Simulation summary

crystal; system; theory; remark; quadrupole coupling C_Q of ¹⁷O [MHz]; field-gradient asymmetry η
am-InGaZnO4; "O atom (neighbours Ga at 1.97 Å (which has 5 O), Zn at 2.11 Å (5 O), In at 2.16 Å (5 O), In at 2.33 Å (4 O); 3.54 Å from the defect) at an O vacancy (charge 0; the missing O was bonded to 2 In, 1 Ga and 1 Zn; nearest metals In at 1.9 Å, Zn at 2.0 Å, Ga at 2.0 Å, In at 2.1 Å and Zn at 3.3 Å)"; LAK on r²SCAN geometries; "such values missed their lab check; a learned potential made the glass"; 2.69; 0.70